Calculated properties

## (10-10)-oriented ruthenium with a clean surface, etch step NF3(g) → F (on 1 Ru) + NF2 (on 1 Ru) (NF3 breaking its N-F bond), surface unit cell of 0.92 nm²
r2SCAN+rVV10 results
remark: not checked against measurements; no saddle was found; r2SCAN+rVV10's magnetism here may be an artefact
ΔE‡ relative to the initial state: 0.00 eV

## Ta-decorated Σ19 (116)/[1-10] STGB in BCC Mo, Mo-site substitution, solute areal density 1.63 nm⁻²
PBEsol + Landauer transport results
remark: the same calculation in r2SCAN missed its lab check on pure metals' clean boundaries; may not be converged
ΔRA relative to the clean boundary: -0.035 fΩ m²
resistance–area product (RA): 0.785 fΩ m²
mean electron reflectance: 49.9 %
Landauer G/A: 0.6365 ×10¹⁵ S/m²

## reaction Al(CH3CH(CH2)CH3)(N(CH3)2)* → Al(CH3CH(CH2)CH3)* + N(CH3)2* on Al-terminated Al3Ti(110)
RPBE//rev-vdW-DF2 results
remark: this method puts whole depositions too far uphill
reaction energy E_rxn, non-interacting separate adsorbates: 0.16 eV

## tungsten disilicide (I4/mmm), randomly placed P atoms on Si sites, 9% of Si sites, equivalent to 5.8 per 100 total lattice sites, no thermal vibrations, isotropic average
PBEsol + Kubo-Greenwood results
remark: not checked against measurements; the extrapolation to zero broadening is over 20% unsure; the host has few or slow carriers, so it may be off severalfold
residual resistivity ρ_0: 28.1 uOhm cm
specific residual resistivity of the defects ρ_0/c: 4.8 μΩ cm per % of sites

## SiIN(C(CH₃)(NCH(CH₃)₂))(CH(CH₃)₂)* → SiN(C(CH₃)(NCH(CH₃)₂))(CH(CH₃)₂)* + I* on the Co/Si-terminated CoSi(100) surface
rev-vdW-DF2 results
Si–I distance in the transition state, breaking bond: 3.29 Å
modulus of the imaginary harmonic frequency of the transition structure on a rigid slab: 12 cm⁻¹
q_ads(TS), net Bader charge: -0.20 e
ZPE correction to the forward barrier: 0.01 eV

## Pca2_1 ZrO₂:Mo with 12.5% Mo and 6.25% charge-compensating vacancies, both on the cation sublattice, unstressed, one Zr₂₆Mo₄O₆₄ special quasi-random structure, single-domain, long axis labelled 1, positive 3 along the polarization relative to the fluorite parent phase
r2SCAN+rVV10 results
remark: not checked against measurements; functionals disagree widely
d33,f (clamped film, along c): -5.18 pm/V

## otherwise H-passivated Ge(001)-2×1 surface, reaction GeCl2(g) → GeCl2* (addition to dangling bonds; the Ge atom bridges the two sites) at the two atoms of one dimer (bare Ge and bare Ge), surface cell area 2.56 nm²
HSE06-D3(BJ)//r2SCAN+rVV10 results
remark: not checked against measurements; one of the step's bonds has already formed
adsorption energy before reaction (negative if bound): -1.41 eV

## c-silicon, S–Cl defect pair (S_Si–Clᵢ), net charge 0, electron spin 1/2, roughly Cs local symmetry
HSE06 hybrid DFT results
net unpaired spin on all chlorine atoms combined: 0.03 electrons
net unpaired spin on all sulfur atoms combined: 0.02 electrons
net unpaired spin on all silicon atoms combined: 0.95 electrons

## 4H-silicon carbide (P6₃mc), Cl–vacancy defect pair (ClC–VC), 4H polytype, charge +2, spin 1/2, on the quasi-cubic site of C and the quasi-cubic site of C, about C1 symmetry, nucleus: C with 4 Si at 1.88 to 2.01 Å, 4.62 Å from the atom with the most spin
HSE06 hybrid DFT results
¹³C isotropic hyperfine parameter a_iso: 42.7 MHz
¹³C anisotropic hyperfine parameter b (A∥ = a + 2b): 5.27 MHz
net spin within the atom's Voronoi cell: 0.055 electrons
s-orbital spin population in the atom's PAW sphere: 0.007 electrons
N_p↑ − N_p↓ in the atom's PAW sphere: 0.030 electrons

## clean β-Si₃N₄(0001) surface, C atom (bonded to O, and to N and Si of the surface) of intact adsorbed CO, coverage 0.67 × 10¹⁴ cm⁻²
PBEsol ΔSCF on r2SCAN+rVV10 geometries results
remark: its lab check passed, but had no case like this; the surface is metastable, as it has a lower form; less sure, as electrons probably drifted into a level that the hole pulls down
C 1s core-level binding energy (CLBE, from the surface's pre-adsorption vacuum level, aligned to one measured peak): 292.93 eV

## a-InGaZnO (In:Ga:Zn = 2:1:1), O atom (bonded to 3 In; 3.97 Å from the defect) at interstitial H (charge -1; as a hydroxyl; nearest metals In at 2.5 Å, Zn at 2.5 Å, In at 2.6 Å, In at 2.6 Å and Zn at 2.7 Å)
HSE06 on r2SCAN geometries results
remark: such values missed their lab check; a learned potential made the glass; metals trap two of the electrons, and in HSE06 such forms are almost never as stable as charge +1; the sign means little, as η is near 1
¹⁷O quadrupolar coupling constant C_Q: 4.17 MHz

## Sb-doped 4H-SiC (P6₃mc, 1.0×10²¹ cm⁻³, 2.08% of Si sites substituted), neutral dopant in a periodic supercell, hexagonal site with 4 C neighbors, undoped r2SCAN lattice parameters, 3m site symmetry, without SOC
LAK on r2SCAN geometries results
remark: not checked against measurements; another form is close in energy, and other methods may prefer it
height of the Fermi level above the conduction band bottom for rigid-band doping of the pure crystal to the same free-electron density: 0.324 eV
density of states at the Fermi energy for a rigid-band model of the pristine host with equal electron density: 6.7e+21 per eV per cm³

## Si-for-Hf substitution in a monoclinic HfO₂(010) stack with Pt(111) electrodes on both sides, in m-HfO₂, 3.2 Å from the outermost atomic plane of the electrode at interface 1, coordinated by 7 O, 9.4×10¹³ cm⁻²
DFT (PBEsol) results
remark: one site in one model; the defect moves or rebonds away from this site
change in the electrode's Bader electron count caused by the defect: -0.09
Bader charge of the Si atom: 3.22 e

## amorphous Al2O3 with 7.2 OH per nm², reaction Mo(CO)6 → Mo(CO)5* + CO at a full inhibitor layer of hexanethiol (bound by HexSH + OH* → C6H13S* + H2O; 4.5 per nm²), less one molecule per cell,, 1.11 nm² cell, gas at 10 Pa
transition-state theory on ωB97M-V//r2SCAN+rVV10 results
remark: not checked against measurements; from a constrained structure, not a true saddle; one patch of a glass that a learned potential made; the slab has a lower form; with estimated vibrations
log10 of the forward rate constant from the adsorbed state (s⁻¹) at 250 °C: -13.0

## gas-phase DEA process e⁻ + P(CF₃) → P + CF₃⁻
r2SCAN-D4//ωB97X-D3(BJ) results
remark: not checked against measurements
0 K thermochemical threshold energy: 1.05 eV

## antiparallel bilayer of MoSe2 on WSe2 with its upper layer shifted 5/6 of the cell's long diagonal from AbA AcA stacking, sites lettered from the bottom, anions in capitals, strained to a common lattice, AbA BaB is at 1/3
r2SCAN+rVV10 results
remark: not checked against measurements
energy relative to AbA BaB stacking: 50.76 meV per unit cell
interlayer spacing d (between the facing atomic planes): 3.623 Å
electrostatic potential of the top vacuum region relative to the bottom one: -23.4 mV

## nickel monosilicide (Pnma), vacancy-assisted Ru migration, at a Ni lattice site with a paired Ni vacancy, cell axes ordered b < a < c
r2SCAN meta-GGA results
remark: not checked against measurements
binding energy of the solute–vacancy pair (positive values mean binding): 0.09 eV

## the gas-phase dissociative ionization e⁻ + SiOCl2 → SiCl2 + O⁺ + 2 e⁻
B2GP-PLYP-D3(BJ)//ωB97X-D3(BJ) results
remark: not checked against measurements
0 K thermochemical threshold energy: 19.12 eV

## monoclinic gallium oxide, N replacing O (NO), charge +2, spin 1/2, on the O site with 3 Ga at a mean 1.91 Å, about C1 symmetry, nucleus: O with 1 N at 1.35 Å and 1 Ga at 1.96 Å, 1.35 Å from the atom with the most spin
HSE06 hybrid DFT results
N_p↑ − N_p↓ in the atom's PAW sphere: 0.193 electrons

## CCHCHC adsorbed on Rh(111) with an N precoverage of 4.0 nm⁻², 1.01 nm² surface supercell
rev-vdW-DF2 results
adsorbate net charge from Bader charge analysis: -0.45 e
adsorption-induced work function change: -0.64 eV
maximum harmonic vibrational wavenumber of the adsorbate: 3078 cm⁻¹

## clean (111) facet of Cu, reaction Ru(tmm)(CO)3 → Ru(CO)3* + tmm* (Ru(tmm)(CO)3 = tricarbonyl(trimethylenemethane)ruthenium) at a full inhibitor layer of aniline (bound by aniline → C6H6N* + ½ H2; 5.4 per nm²), supercell area 1.48 nm², p_gas = 10 Pa
transition-state theory on r2SCAN+rVV10 results
remark: not checked against measurements; a structure isn't fully relaxed; a surface atom is drawn up, over an unknown barrier; from a constrained structure, not a true saddle; its electronic state is in doubt; with estimated vibrations
activation energy of the reaction from the adsorbed state, from the local Arrhenius slope at 250 °C: 3.60 eV
log10(ν / s⁻¹) of the reaction out of the adsorbed state at 250 °C: 13.3
log10 of the forward rate constant from the adsorbed state (s⁻¹) at 250 °C: -21.4
log10 of the reactive sticking probability at 250 °C: -36.5

## low-cristobalite SiO₂ (101) facet terminated by single silanols at 4.9/nm², surface O atom (bonded to H and Si, and to Hf of the adsorbate; level with the adsorbate-free surface's top heavy atom) beside the adsorbed product of the step O-HfCl3* + O → O-HfOCl2* + Cl (earlier: HfCl4 binds at O-H and loses Cl as HCl), coverage 0.61 × 10¹⁴ cm⁻²
r2SCAN+rVV10 results
remark: the product may have lower forms
bonded O–H distance: 0.97 Å
bonded O–Si distance: 1.68 Å
oxygen–hafnium bond distance to the adsorbate: 2.29 Å

## zinc-blende Ge₀.₅Si₀.₅, Ta interstitial defect (Taᵢ)
HSE06 hybrid DFT results
remark: a lower state may be missing; spin-orbit coupling matters here, and is left out; less sure for a partly filled d or f shell; this method missed its lab check
ε(+/0) − E_v: 0.51 eV
donor ionization energy (+/0): 0.58 eV
acceptor ionization energy (0/-): 0.97 eV
E_c − ε(0/-): 0.13 eV

## gaseous SnFI, name: fluoroiodotin
binary-encounter-Bethe (BEB) theory on Hartree-Fock orbitals with an ωB97M-V threshold results
remark: not checked against measurements
Maxwellian electron-impact ionization rate coefficient at T_e = 2 eV: 5e-16 m³/s
Maxwellian electron-impact ionization rate coefficient at T_e = 3 eV: 3.5e-15 m³/s
Maxwellian electron-impact ionization rate coefficient at T_e = 5 eV: 2e-14 m³/s
Maxwellian electron-impact ionization rate coefficient at T_e = 10 eV: 8.5e-14 m³/s